Calculated properties

When the conversion of adsorbed CH$_{3}$C(O)O and adsorbed oxygen into adsorbed CH$_{2}$C(O)O and adsorbed OH on Rh(100) is calculated with RPBE//rev-vdW-DF2 (remark: not checked against measurements), the reaction energy (each species adsorbed separately) is 0.36 eV.
When the reaction Al(CH3CH(CH2)CH3)3Cl* + ZrCl3* → Al(CH3CH(CH2)CH3)2Cl* + Zr(CH3CH(CH2)CH3)Cl3* on Al-terminated D023-ZrAl3(110) is calculated with optB88-vdW//rev-vdW-DF2 (remark: this method puts whole depositions too far uphill), the reaction energy (each species adsorbed separately) is -0.76 eV.
When surface decomposition of Ir(C$_{2}$H$_{4}$)* to Ir* + C$_{2}$H$_{4}$* over Ir(100) is calculated with RPBE//rev-vdW-DF2 (remark: this method puts whole depositions too far uphill), the reaction energy (each species adsorbed separately) is 0.52 eV.